Calculated properties

freestanding (101)-oriented ZrO2 thin film 8 cation layers thick, cut from the ferroelectric orthorhombic Pca2_1 phase, P ∥ c, NH2⁻(ads) on the P+ face and H⁺(ads) on the P− face, 1 of each per 37 Å² cell | LDA on r²SCAN+rVV10 geometries (remark: not checked against measurements; sensitive to the arrangement of H) | electron potential energy in vacuum outside the positive polar surface minus that outside the negative one 0.10 eV